Calculated properties

With r2SCAN meta-GGA, we obtain for Y7Th2C3N3F6 [P3m1] a shear elastic modulus of 78 GPa and an elastic modulus (E) of 196 GPa.
With r2SCAN meta-GGA, we obtain for Ca1 O6 Pb2 Sr1 [Pmn2₁, no. 31] a shear elastic modulus of 57 GPa and an elastic modulus (E) of 149 GPa.
Calculations on a neutral vacant O site in double perovskite La₂MgGeO₆ with r2SCAN with the RPA's correction yield an O vacancy formation energy with RPA correction of 5.84 eV.
With r2SCAN meta-GGA, we obtain for S1 Se5 W3 [Cmc2₁, no. 36] an enthalpy of formation of -0.66 eV/atom.
Calculations on Cu1 Ga2 O12 Si4 [P2₁, no. 4] with r2SCAN+U+rVV10 yield a sliding energy barrier of 3.79 meV Å⁻² and an interlayer sliding barrier (at the harder gap if there are two) of 3.79 meV Å⁻².
Calculations on B3 Hf3 Sn2 [Imma, no. 74] with r2SCAN meta-GGA yield a magnetic moment per atom of 0.00 μB per atom.
With HSE06 hybrid DFT, we obtain for rhombohedral BS a computed smallest direct band-gap energy Eg,dir of 4.28 eV.
With r2SCAN+U+rVV10, we obtain for NiMoO4 [P2/c] a bulk elastic modulus of 64 GPa.